{"formula": "MoN2Zn (0001)", "sg": "P63mc", "xc": "r²SCAN+rVV10", "specific surface energy [J/m2]": 2.50}
{"formula": "Si11As4", "sg": "F-43m", "case": "(110) surface", "xc": "r²SCAN", "remark": "may be polar", "specific surface energy [J/m2]": 1.31}
{"formula": "AlHfMo3O8 (11-22)", "sg": "P63mc", "xc": "r²SCAN+U", "remark": "may be polar", "specific surface energy [J/m2]": 1.70}
{"formula": "Se4Y5Zn (3 1 0)", "sg": "I4/m", "xc": "r²SCAN", "specific surface energy [J/m2]": 0.68}